- a Si vacancy near the interface of SiO2 on Si0.75Ge0.25(001) strained to Si, 3.5 Å into the Si0.75Ge0.25 from interface 1, at a site bonded to 1 Ge + 3 Si: HSE06 hybrid DFT (remark: one site in one model; this method missed its lab check) A_iso(73Ge) of the atom with the highest spin population, q = +1 -115.9 MHz
- wurtzite AlN in P63mc, B on Al's site next to a vacancy of N, charge +2, spin 1/2, about Cs symmetry, nucleus: N with 4 Al at 1.85 to 1.92 Å, 1.85 Å from the atom with the most spin, mean of 2 alike: r2SCAN on HSE06 geometries ¹⁴N quadrupole coupling constant e²qQ/h 0.56 MHz, atomic spin population (Voronoi partitioning) 0.030 electrons
- clean Sc2O3(111) surface of the bixbyite phase, reaction Sc* + TiF4(g) → [1 Ti in Sc's place, with 1 F adsorbed]* + ScF3(g) at a top Sc atom (originally bonded to 5 O), in-plane supercell area: 1.67 nm2: HSE06-D3(BJ)//r2SCAN+rVV10 (remark: not checked against measurements) calculated reaction energy of the conversion reaction -0.11 eV
- wurtzite AlN with Mg on 8.33% of the cation sites and Zr on 8.33% of the cation sites, (0001) film at +1% biaxial strain, one quasi-random Al40Mg4Zr4N48 cell, lowest unconstrained path found for polarization reversal in 48 formula units: HSE06 on r2SCAN+rVV10 geometries theoretical band gap (at the transition state) 3.49 eV
- S-covered TiN(100) at a coverage of 16.8 S atoms/nm², starting from the clean surface, in-plane supercell area: 0.71 nm2: RPBE//r2SCAN+rVV10 (remark: a rebuilt layer, which a real surface needn't reach; the slab may be too thin) vacuum level relative to the Fermi level 4.72 eV, change in work function from the unmodified surface 2.09 eV
- β-Ga2O3 in C2/m, Fe on Ga's site next to In on Ga's site, charge +1, spin 2, on the Ga site with 6 O at a mean 2.00 Å and the Ga site with 6 O at a mean 2.00 Å, about C1 symmetry, nucleus: O with 1 Fe at 1.85 Å and 2 Ga at 1.88 to 2.01 Å, 1.85 Å from the atom with the most spin: r2SCAN on HSE06 geometries (remark: the ground state is unsure) e²qQ/h for ¹⁷O 4.85 MHz, atomic spin population (Voronoi partitioning) 0.095 electrons
- the third transition state in the aqueous cleavage of the In-P bond of In(OH)2(H2O)-PH2 (a cluster model of InP) by H2SO4, 3 further explicit waters, etchant at 1 mol/L, its parts already together, a path on which the metal first binds the new group; at this point: In-P breaks: ωB97M-V/SMD//B3LYP-D4 In(central)–P(leaving) Wiberg index 0.13
- F-43m SiGe host with cadmium incorporated at 3.12% of the germanium lattice positions (7.3×10²⁰ cm⁻³), ordered alloy, neutral dopants in a periodic supercell, undoped r2SCAN lattice parameters, without SOC: TASK on r2SCAN geometries (remark: not checked against measurements; one dopant per cell can't show mixed charge states) ratio of free-hole concentration to dopant concentration 2
- amorphous indium zinc oxide with an atomic In:Zn ratio of 5:1, O atom (bonded to 3 In and 1 Zn; 3.70 Å from the defect) at an O vacancy (charge +2; the missing O was bonded to 2 In and 2 Zn; nearest metals Zn at 2.3 Å, In at 2.4 Å, In at 2.4 Å, Zn at 2.7 Å and In at 3.8 Å): r2SCAN meta-GGA (remark: such values missed their lab check; a learned potential made the glass; the sign means little, as η is near 1) electric quadrupole coupling constant C_Q of the O-17 nucleus -3.06 MHz, asymmetry parameter of the nuclear quadrupole interaction 0.90
- 4H-SiC in P63mc, substitutional Ta on the Si site, 4H, charge -1, S=1, k-site Si, nearly C_3v-symmetric: HSE06 hybrid DFT net spin magnetization summed over all C sites 0.45 electrons, net spin magnetization summed over all Si sites 0.49 electrons, net spin magnetization summed over all Ta sites 1.06 electrons
- cubic OsAl in Pm-3m, substitutional La on the Al site, element-rich limits at μi = μi(pure element) or where a vacancy formation energy reaches zero, other compounds neglected: RPBE on r2SCAN geometries (remark: not checked against measurements) dissolution energy of La from bulk La (Os-rich) 3.12 eV, dissolution energy of La from bulk La (Al-rich) 3.84 eV
- low-k organosilicate cluster model Si(CH3)2O(SiH2O)3 (ring), Si-O bond of Si(CH3)2-O, aqueous cleavage by HF2⁻, associative attack at 1 molar etchant, with 3 more water molecules included explicitly: PBE0-D3(BJ)/SMD//B3LYP-D4 (remark: this method missed its lab check) free energy of the pre-reaction complex with respect to the isolated reactants at 25 °C 32.8 kJ/mol, free energy of the Si–F bond-forming transition state TS1 relative to the isolated reactants at 25 °C 79.6 kJ/mol, ΔG(INT) vs. separated reactants (adduct, 25 °C) 76.5 kJ/mol, ΔG(separated reactants → product complex) at 25 °C 28.0 kJ/mol
- reaction Pt(CH3)2(CO)2* → Pt(CH3)(CO)2* + CH3* on Si-terminated PtSi(011) (axes b < a < c) precovered with 2.5 H per nm², periodic surface cell of 1.58 square nanometres: harmonic transition-state theory on r2SCAN+rVV10//rev-vdW-DF2 (remark: the same calculation in rev-vdW-DF2 missed its lab check on clean surfaces' barriers; it may split as it lands; may be too fast, as any rise to the separated fragments isn't counted) log10(k1/s⁻¹), forward step, T = 200 °C 11.2, log10(k1/s⁻¹), forward step, T = 300 °C 11.3, log10(k1/s⁻¹), forward step, T = 400 °C 11.5
- (0001)-oriented α-Al2O3 with its surface hydroxylated to 15.3 bridging OH per nm², C atom (bonded to 3 H and C) of intact adsorbed AlH3(NEtMe2), at a coverage of 0.73/nm²: r2SCAN+rVV10 internuclear distance of the carbon-hydrogen bond 1.09 Å, C-C bond distance 1.52 Å, height above the topmost non-hydrogen atom of the adsorbate-free surface 4.1 Å
- exit-channel complex of the gas-phase protolysis Zr(N(CH3)2)4 + HCl ⟶ Zr(N(CH3)2)3Cl + HN(CH3)2, singlet state: PW6B95-D3(BJ)//ωB97X-D3(BJ) (remark: not checked against measurements) ΔH_298 with respect to the isolated reactants -182.3 kJ/mol
- interstitial H atom just below the stepped (211) surface of iridium, H coverage 15.1 atoms/nm² (11 per cell), most weakly bound atom at its most stable subsurface site within 2.15 Å of the surface, the rest staying adsorbed: rev-vdW-DF2 (remark: this method missed its lab check on pure metals) energy difference ΔE with respect to H at the surface adsorption site 1.33 eV
- hydroxylated (-111) face of monoclinic-phase HfO2 with singly coordinated OH at 2.3 nm⁻² and bridging OH at 2.3 nm⁻², band of the Si-O stretch of O bonded to Hf and Si (one mode per cell) at the reacting site after the step O-H* + Si2Cl6 → O-Si(SiCl3)Cl2* + HCl (SiCl3 = trichlorosilyl), slab model with a cell area of 1.3 nm²: rev-vdW-DF2 (remark: the product may have lower forms) average length of the bonds undergoing the stretching vibration 1.655 Å
- zinc-blende GaP, antisite Ga on the P sublattice, charge +1, spin 3/2, about Td symmetry, nucleus: Ga with 4 Ga at 2.54 to 2.56 Å, part of the defect and with the most spin: PBEsol on HSE06 geometries (remark: the ground state is unsure; the isotropic part lacks core polarization) isotropic hf interaction constant a of ⁶⁹Ga -37.1 MHz, dipolar hyperfine coupling T(⁶⁹Ga) (A∥ = A_iso + 2T) 0.00 MHz
- hydrogen-passivated Si(100)-2×1 surface with a single H on every dimer atom, C atom (in C5HCuF6O2; bonded to O and 2 C; one of 2 alike) of the adsorbed product of the step Si-H* + Cu(hfac)2 → Si-Cu(hfac)* + Hhfac, at a coverage of 0.85/nm²: HSE06 ΔSCF on r2SCAN+rVV10 geometries (remark: not checked against measurements; the product may have lower forms; less sure, as electrons probably drifted into a level that the hole pulls down) ΔEB(C 1s) relative to C bound to 4 H in CH4(g) 1.12 eV
- monoclinic ZrO2 in P21/c, Sr on Zr's site, charge -1, spin 1/2, about C1 symmetry, nucleus: Zr with 7 O at 2.03 to 2.44 Å, 2.04 Å from the atom with the most spin: HSE06 hybrid DFT (remark: this charge is never the stable one; the isotropic part is numerically unsure by about 3 MHz; the isotropic part lacks core polarization) isotropic ⁹¹Zr HFCC 15.0 MHz
- isolated tantalum adatom on the (111) surface of nickel subjected to 1.5% tensile biaxial strain: RPBE shortest adatom–Ni bond length at the global-minimum site 2.26 Å, had at the global-minimum site (zero at the clean surface's outermost atom) 1.61 Å, QTAIM (Bader) charge at the minimum-energy site 0.82 e, absolute Hirshfeld spin moment of the adatom at its most stable site 0.20 μ_B, hcp−fcc hollow-site energy difference -0.116 eV
- 3/4-ML F-covered GaN(0001) (ML = one F per top Ga) after uptake of 3.8 HF per nm², in-plane supercell area: 1.05 nm2: rev-vdW-DF2//r2SCAN+rVV10 (remark: a rebuilt layer, which a real surface needn't reach; the polar slab has an unscreened field) shift of the vacuum level from the unmodified surface, relative to the potential deep in the slab -0.77 eV
- Si(OH)2F–OSi(OH)3 + H2O (aqueous Si–O cleavage, SiO2 cluster model), pure water, 6 explicit water molecules added, via the associative pathway: ωB97M-V/SMD//B3LYP-D4 (remark: this method missed its lab check) maximum Gibbs energy rise from the reactants or any minimum to a later transition state at 25 °C 42.1 kJ/mol, log₁₀(k_TST/s⁻¹) per bond (pure H₂O, 25 °C) 5.4
- reaction Ni(CH2CHCH2)(Cp)* → Ni(CH2CHCH)(Cp)* + H* on Al/Ni-terminated NiAl(110) precovered with 4.3 C2H5 per nm², periodic surface cell of 0.94 square nanometres: harmonic transition-state theory on r2SCAN+rVV10//rev-vdW-DF2 (remark: the same calculation in rev-vdW-DF2 missed its lab check on clean surfaces' barriers; the layer rearranges into a higher form than its reference, and a lower one may exist; may be too fast, as any rise to the separated fragments isn't counted) log10(k1/s⁻¹), forward step, T = 200 °C 0.7, log10(k1/s⁻¹), forward step, T = 300 °C 2.7, log10(k1/s⁻¹), forward step, T = 400 °C 4.1, log₁₀ of the reaction probability per gas-surface collision at 300 °C, without blocking by the layer -8.7
- the reaction TiCpCl3* + SiCl3* → TiCpCl2* + SiCl4* on Si/Ti-terminated Ti5Si3(0001): optB88-vdW//rev-vdW-DF2 (remark: the same calculation in rev-vdW-DF2 missed its lab check; the program warned about an electronic state; close to its periodic image, so may depend on the cell's size; only an estimate, as no saddle converged) transition-state energy relative to the separately adsorbed reactants 1.81 eV
- one Se atom on free-standing 1H-MoS2 monolayer doped with one O on an upper-face S site: RPBE-D3(0) on r2SCAN+rVV10 geometries (remark: r2SCAN+rVV10 missed the one such barrier measured; bonds of the sheet break open; new bonds form within the sheet; partly strain, at r2SCAN+rVV10's lattice constant) energy at the translocation transition state referenced to the gas-phase atom 5.93 eV, transmission transition-state energy referenced to the adsorbed atom on the undefected layer 7.45 eV
- bare W(110) surface, one impact of a neutral 5 eV H atom, normal incidence, impact line 0.87 Å from a top W atom and 0.84 Å from another W atom 2.1 Å below the top, slab at 0 K, at peak force on the projectile: r2SCAN+rVV10 on r2SCAN geometries (remark: not checked against measurements; one trajectory, not a mean; leaves out the loss to the electrons, which may be larger) potential energy referenced to the undisturbed surface and a distant projectile 1.33 eV
- bare monoclinic ZrO2(-111), reaction Zr(dmae)* + Hdmae(g) → Zr(dmae)2* + H* (on O) (dmae = 2-dimethylaminoethoxide) at a top Zr atom (originally bonded to 6 O), 1.33 nm² cell: RPBE//r2SCAN+rVV10 (remark: not checked against measurements; a state may be metastable; crowded by its periodic images) reaction energy of the ligand's uptake 0.36 eV
- TiTaN2 in I41/amd, H trapped at a vacancy of Ti, H next to 1 N, host N displaced off the lattice sites, including the vacancy's formation, H taken from H2 gas, removed Ti referred to the pure element: r2SCAN meta-GGA (remark: not checked against measurements; the real crystal is probably full of vacancies, unlike this ideal one) heat of solution without zero-point correction 1.83 eV, E_sol (with ZPE) 2.03 eV
- cubic Ga7AlAs8 in F-43m, substitutional I on the As site, site 16e of an ordered alloy, neighbours 1×Al and 3×Ga, ⟨d⟩ = 2.45 Å: r2SCAN with HSE06 band edges (remark: spin-orbit coupling matters here, and is left out) (0/2+) charge transition level above the VBM 1.33 eV, (0/2+) charge transition level below the CBM 0.15 eV
- Ge(100)-(2×1):H,SH (one of each per dimer, SH at the same end of every dimer in a row), band of the S-H stretch of SH bonded to Ge (one mode per cell) at the reacting site before the step S-H* + SiMe3(NMe2) → S-SiMe3* + HNMe2, slab model with a cell area of 1.3 nm²: DFT (PBEsol) harmonic frequency 2578 cm^-1
- bare wurtzite ZnO(10-10), ordered monolayer of the carboxylic acid C7H5F9O2 (R-COOH → RCOO* + H*, R = 1H,1H,2H,2H-perfluorohexyl, H* on a surface anion): rev-vdW-DF2 (remark: this kind of calculation missed its lab check) energetically most favorable coverage on a per-molecule basis (out of 1.99, 2.39 and 2.98) 1.99 molecules/nm²